Computed values

1. abstraction reaction MoO2F2 + H → MoO2F + HF in the gas phase: transition-state theory with Eckart tunneling on r2SCAN-D4//ωB97X-D3(BJ) (remark: not checked against measurements) log10 of the rate constant in cm³ molecule⁻¹ s⁻¹ (100 °C, high-pressure limit) -16.7, log10 of the rate constant in cm³ molecule⁻¹ s⁻¹ (200 °C, high-pressure limit) -15.4, log10 of the rate constant in cm³ molecule⁻¹ s⁻¹ (300 °C, high-pressure limit) -14.6, log10 of the rate constant in cm³ molecule⁻¹ s⁻¹ (400 °C, high-pressure limit) -14.0